Calculated properties

| formula | space group | case | functional | result |
|---|---|---|---|---|
| NbMo2 intermetallic | Fmmm | (100) facet, 4.8 Å film | RPBE | electron work function 3.15 eV |
| CoSi2 | - | (110) film, about 9 Å thick, with V for the outermost Si | PBEsol | electronic density of states near the Fermi level (within about 0.2 eV) 0.750 states/eV per atom |